crystal  space group  case  functional  remark  result
pristine Mo(110)  -  MoO2Br2 adsorbed on a full inhibitor layer of acetylacetone (enol) (bound by Hacac → C5H7O2* + ½ H2; 3.3 per nm²), less one molecule per cell,, 1.54 nm² cell  transition-state theory on r2SCAN+rVV10  not checked against measurements; with estimated vibrations  Arrhenius activation energy of molecular desorption (400 °C) 4.60 eV; log10 of the prefactor of molecular desorption in s⁻¹ (400 °C) 18.2; log10 of the rate constant of molecular desorption in s⁻¹ (250 °C) -26.2; log10 of the rate constant of molecular desorption in s⁻¹ (400 °C) -16.3; log10 of the rate constant of molecular desorption in s⁻¹ (550 °C) -10.0
low-density non-crystalline InGaZnO4 (mass density 5.24 g/cm³)  -  Zn atom (neighbours O at 1.90, 1.99 and 2.12 Å; nearest metal In at 2.96 Å; 2.27 Å from the defect) at an O vacancy (charge +1; the missing O was bonded to 1 In and 3 Zn; nearest metals In at 1.9 Å, Zn at 2.3 Å, Zn at 2.3 Å, Zn at 2.5 Å and Ga at 3.8 Å)  HSE06 on r2SCAN geometries  not checked against measurements; a learned potential made the glass; the isotropic part lacks core polarization; this form is never the stable one in HSE06  isotropic ⁶⁷Zn hyperfine coupling 98.0 MHz; principal ⁶⁷Zn hyperfine value (smallest in size) 93.0 MHz; principal ⁶⁷Zn hyperfine value (middle in size) 95.0 MHz; principal ⁶⁷Zn hyperfine value (largest in size) 107 MHz
amorphous In-Ga-Zn oxide (In:Ga:Zn = 1:2:1)  -  O atom (of those within 4 Å) whose 1s level changes most at interstitial H (charge -1)  r2SCAN ΔSCF  not checked against measurements; a learned potential made the glass; without the cell's charged background, about 0.2 eV higher per unit of positive charge; most sites include a lasting rearrangement of the glass; most sites probably have a lower form  core-level O 1s binding-energy shift (relative to its element's mean in the defect-free film, mean over 15 sites) -0.35 eV; core-level O 1s binding-energy shift (relative to its element's mean in the defect-free film, lowest of 15 sites) -0.85 eV; core-level O 1s binding-energy shift (relative to its element's mean in the defect-free film, highest of 15 sites) 0.31 eV
a-InZnO (In:Zn = 1:3)  -  O atom (bonded to 4 Zn; 3.85 Å from the defect) at interstitial H (charge +1; as a hydroxyl; nearest metals Zn at 2.3 Å, In at 2.7 Å, Zn at 2.7 Å, Zn at 2.8 Å and In at 2.8 Å)  HSE06 on r2SCAN geometries  such values missed their lab check; a learned potential made the glass; the sign means little, as η is near 1  quadrupole coupling C_Q of ¹⁷O 2.12 MHz
CrB-type ScSi  Cmcm  -  r2SCAN  not checked against measurements  ballistic conductance per area (across the (111) plane) 0.608 ×10¹⁵ S/m²; ballistic conductance per area (mean over all planes) 0.501 ×10¹⁵ S/m²
Ca–Ti pair (neutral atoms, isolated)  -  lowest electronic state found, spin-unrestricted  scalar-relativistic r2SCAN  spin-contaminated, so the true ground state's may differ  net number of unpaired spins (0.9 Å apart) 0.00; net number of unpaired spins (2.2 Å apart) 4; net number of unpaired spins (2.4 Å apart) 4
bare, unpassivated (100) TiN  -  intact adsorbed CO2, coverage 0.86 per nm²  r2SCAN on r2SCAN+rVV10 geometries  -  work function with the adsorbate 3.55 eV
amorphous In-Ga-Zn oxide (In:Ga:Zn = 5:1:6)  -  O atom (bonded to 1 In and 3 Zn; 3.87 Å from the defect) at an O vacancy holding two H (charge +2; as one H on metal and a hydroxyl; the missing O was bonded to 2 In and 1 Ga; nearest metals Ga at 1.7 Å, In at 2.1 Å, Zn at 3.2 Å, In at 3.3 Å and Zn at 3.4 Å)  r2SCAN  such values missed their lab check; a learned potential made the glass  quadrupole coupling C_Q of ¹⁷O 3.09 MHz; field-gradient asymmetry η 0.46
the gas-phase reaction Al(OiPr)3 → Al(OH)(OiPr)2 + propene  -  -  CCSD(T)//PBE0-D3(BJ)  not checked against measurements  activation enthalpy at 298 K (one step) 263.6 kJ/mol
a bilayer of WSSe (Se-W-S from the bottom) on MoSe2 in AbA BaB stacking  -  sites lettered from the bottom, anions in capitals, strained to a common lattice  r2SCAN+rVV10  not checked against measurements  calculated band gap 1.28 eV
organosilicate glass (SiCOH) with one methyl group to three Si (modelled as Si30C10O55H30)  -  reaction Si-O + HCl → Si-Cl + H-O of one molecule with one Si-O bond, at one 1.62 Å bond picked as typical, with the attacked Si bonded to 4 O, and the leaving O to 2 Si at an angle of 137° to the bond, in the product  r2SCAN+rVV10  the glass is a bond-switching model  Bader charge of the attacked Si 3.20 e; Bader charge of the leaving O -1.46 e; Bader charge of the molecule's Cl -0.76 e; Bader charge of the transferred H 0.64 e
amorphous SiO2 with 4.1 OH per nm²  -  tricarbonyl(trimethylenemethane)ruthenium adsorbed on a full inhibitor layer of trimethoxy(phenyl)silane (bound by SiPh(OMe)3 + H* → SiC8H11O2* + CH4O; 2.1 per nm²), 1.45 nm² cell  transition-state theory on rev-vdW-DF2//r2SCAN+rVV10  not checked against measurements; one patch of a glass that a learned potential made; the slab has a lower form; with estimated vibrations  log10 of the rate constant of molecular desorption in s⁻¹ (150 °C) 12.0
wurtzite GaN  P63mc  F on N's site, charge 0, atom: F with 3 Ga at 1.92 to 2.26 Å, part of the defect  r2SCAN ΔSCF  such values missed their lab check, which had only other elements  core-level F 1s binding-energy shift (relative to F on N's site at charge +2) -1.80 eV; initial-state part of the F 1s shift (relative to F on N's site at charge +2) -2.03 eV; final-state (screening) part of the F 1s shift (relative to F on N's site at charge +2) 0.23 eV
the aqueous equilibrium [Ni(H2O)6]²⁺ + C2H6O2 ⇌ [Ni(C2H6O2)(H2O)4]²⁺ + 2 H2O  -  ligand, in any protonation state: ethylene glycol  PBE0-D3(BJ)/SMD//B3LYP-D4 with no outer waters  the same calculation in ωB97M-V/SMD missed its lab check; the method's mean absolute error on like measurements is 8.8 log units  log10 of the binding constant at 25 °C 0.9
bare Ru(0001) surface  -  C atom (in C8H24N4Ta; bonded to 3 H and N; one of 8 alike) of the adsorbed product of the step Ta(NMe2)5 → Ta(NMe2)4* + NMe2*, coverage 0.99 per nm²  r2SCAN ΔSCF on r2SCAN+rVV10 geometries  not checked against measurements; the product may have lower forms  core-level C 1s binding-energy shift (relative to C bonded to 3 H and N in gaseous Ta(NMe2)5, after adding the adsorbate-free surface's work function) 0.11 eV; initial-state part of the C 1s shift (relative to C bonded to 3 H and N in gaseous Ta(NMe2)5, after adding the adsorbate-free surface's work function) 2.36 eV; final-state (screening) part of the C 1s shift (relative to C bonded to 3 H and N in gaseous Ta(NMe2)5, after adding the adsorbate-free surface's work function) -2.25 eV
cubic InP  F-43m  iron at the indium position, net spin 5 μB at charge 0 and 4 μB at charge -1  HSE06  this level is far from its measurements; such energies were too low in their lab check  vertical emission energy if radiative (electron capture at charge 0) 0.64 eV; vertical photoionization energy (electron release from charge -1) 0.89 eV; vertical emission energy if radiative (hole capture at charge -1) 0.46 eV; vertical photoionization energy (hole release from charge 0) 0.71 eV
hexagonal AlN  P63mc  lattice N atom given an initial recoil energy, wurtzite structure, bonded to 4 Al, 192-atom cell at 0 K, kicked along [0.19 0.81 -1 0.17], 14° from pointing at a bonded neighbour, on a line that passes 0.4 Å from the Al atom 1.8 Å ahead, one trajectory after a recoil of 61.6 eV  r2SCAN molecular dynamics  -  kinetic energy of the struck atom (at 292.14 fs) 0.08 eV
bare α-Al2O3(1-102)  -  recoil ejection of O from the surface, kick along the outward normal to the O atom, which has 3 O-Al bonds to the surface and is outermost, 1.22 nm² cell at 0 K, one trajectory after a recoil of 11.69 eV  r2SCAN molecular dynamics  -  kinetic energy of the O along the normal (at 4.62 fs) 10.33 eV; kinetic energy of the O along the normal (at 9.76 fs) 7.57 eV; kinetic energy of the O along the normal (at 14.81 fs) 5.19 eV; kinetic energy of the O along the normal (at 22.38 fs) 3.06 eV; kinetic energy of the O along the normal (at 32.19 fs) 1.89 eV; kinetic energy of the O along the normal (at 44.05 fs) 1.30 eV
ZnTe  F-43m  slip by 1/6[11-2] on (111), in the glide set, with 10×10²⁰ free electrons per cm³  LDA on r2SCAN geometries  not checked against measurements  unstable stacking fault energy (relaxed only along the normal) 701 mJ/m²; fault energy after the whole slip (relaxed only along the normal) 20.3 mJ/m²
gas-phase dissociation InMe2(dmae)⁻ (rearranged) → InMe(dmae)⁻ + CH3  -  dmae: 2-dimethylaminoethoxo  ωB97M-V//ωB97X-D3(BJ)  not checked against measurements; the ion is at best metastable; a dipole-bound anion wouldn't show in this basis  dissociation energy at 0 K 1.34 eV
gas-phase reaction V(NMe2)4 + NH3 → V(NH2)(NMe2)3 + HNMe2  -  -  ωB97M-V//PBE0-D3(BJ)  not checked against measurements; the barrier from the reactants' complex may be much higher  activation enthalpy at 298 K (one step, from separated reactants) 71.7 kJ/mol; Gibbs energy of activation at 298 K and 1 bar (one step, from separated reactants) 121 kJ/mol; Gibbs energy of activation at 500 K and 1 bar (one step, from separated reactants) 153 kJ/mol; Gibbs energy of activation at 700 K and 1 bar (one step, from separated reactants) 184 kJ/mol
C–Sb pair (neutral atoms, isolated)  -  lowest electronic state found, the interaction energy over the bare nuclei's repulsion  scalar-relativistic r2SCAN  not checked against measurements; the basis may hold a barely bound electron too tightly  screening function (0.15 Å apart) 0.342
clean Si0.75Ge0.25(001)-2×1  -  gain peak (mostly the Si-H stretch of SiH3 bonded to Si) in the infrared difference spectrum (after less before, reacting groups only, field normal to the surface, 20 cm-1 line width) of the step SiH4(g) → SiH3* + H* (at the two atoms of one dimer (bare Si and bare Si)), 2.4 nm² cell  r2SCAN+rVV10  the product may have lower forms  harmonic wavenumber 2206 cm-1
CH2NH2 on Rh(111)  -  -  rev-vdW-DF2  -  net Bader charge on the adsorbate 0.06 e; work function change on adsorption (one adsorbate per 1.01 nm²) -0.93 eV; highest harmonic wavenumber of the adsorbate 3426 cm-1
chlorinated monoclinic HfO2(-111), with 2.3 terminal Cl and 6.9 bridging Cl per nm²  -  reaction Cl* + MoOCl4 → MoOCl5* (bound by one of its O in the place of that Cl), 1.31 nm² cell  ωB97M-V//r2SCAN+rVV10  r2SCAN+rVV10 missed its lab check on barriers; includes the strain of a crowded layer  activation barrier (from the adsorbed state) 1.05 eV; transition-state energy (relative to the separated reactants) 0.34 eV
the aqueous reaction HF + SiH2(OH)(SiH2PH2) → SiH2F(OH) + SiH3(PH2)  -  undissociated molecules at 1 mol/L in pure water, no explicit solvent  LC-ωPBE-D3(BJ)/SMD//B3LYP-D4  checked against only a few measurements; the continuum hydrates HF too weakly  Gibbs energy of reaction at 25 °C -133.4 kJ/mol
amorphous indium gallium zinc oxide with an atomic ratio of In:Ga:Zn = 4:2:3  -  Ga atom (neighbours O at 1.82, 1.84 and 1.86 Å; nearest metal Zn at 2.81 Å; 1.65 Å from the defect) with the most spin in its sphere at an O vacancy (charge +1; the missing O was bonded to 1 In, 1 Ga and 1 Zn; nearest metals Ga at 1.7 Å, In at 2.0 Å, Zn at 2.3 Å, In at 3.2 Å and Zn at 3.4 Å)  r2SCAN  a learned potential made the glass; this form is never the stable one in HSE06  net s spin on the atom (in its PAW sphere) 0.057 electrons; net p spin on the atom (in its PAW sphere) 0.091 electrons; net d spin on the atom (in its PAW sphere) 0.009 electrons
SiH3(NMe2) adsorbed on a free monolayer of MoS2  -  coverage 0.72 per nm², intact  ωB97M-V//r2SCAN+rVV10  not checked against measurements  adsorption energy (negative if bound) -0.55 eV
the gas-phase dissociative electron attachment e⁻ + AlMe(acac) → Al(acac)⁻ + CH3  -  acac: acetylacetonato  r2SCAN-D4//ωB97X-D3(BJ)  not checked against measurements  thermochemical threshold energy at 0 K 1.21 eV
ligand-transfer intermediate in the gas-phase reaction Ir(CH2CHCH2)(CO)3 + Si2H6 → IrH(CO)3 + CH2CHCH2SiH2SiH3  -  singlet, whose only reacting bonds are the old Ir-C and the new Ir-H  PBE0-D3(BJ)//ωB97X-D3(BJ)  not checked against measurements  enthalpy at 298 K relative to the separated reactants -44.6 kJ/mol
8-formula-unit anatase TiO2 supercell with 6 Sn substituted for Ti  -  one quasi-random cell, stress-free, space group C2/m, the ideal anatase cell's axes a ≤ b  r2SCAN+rVV10  not checked against measurements  lattice constant a 3.919 Å; lattice constant b 3.935 Å; lattice constant c 10.133 Å; volume per formula unit 39.07 Å³; largest deviation of a cell angle from 90° 0.2 degrees
Si28B6P4O75 model of BPSG with three B and two P for every 14 Si  -  reaction Si-O + NH3 → Si-NH2 + H-O of one molecule with one Si-O bond, lowest found in a search over such bonds  r2SCAN+rVV10  this method missed its lab check on reaction energies; the glass is a bond-switching model  reaction energy (from the free gas and the empty glass, negative if favourable) -0.25 eV